DFT results

When Mg2InSbO6 [R3] is calculated with r2SCAN, the density is 5.65 g/cc, the energy relative to competing phases is -3 meV per atom and the cohesive energy is 4.79 eV atom⁻¹. In the lab, Mg2InSbO6 (rhombohedral Mg3TeO6 type, R-3) shows a density of 5.43 g/cm³ (X-ray density).